Computed values

AlN, magnesium-on-aluminum substitution, [defect] = 1×10²⁰ cm⁻³, q = -1, ignoring scattering from mobile carriers | PBEsol (partly with r2SCAN force constants) + T-matrix and Boltzmann transport (remark: the same calculation in r2SCAN missed its lab check on dopants that give free carriers; the defect's scattering is probably a little low) | lattice thermal conductivity perpendicular to the c axis at 300 K: 258 W/mK | c-axis lattice thermal conductivity κL at 300 K: 237 W/mK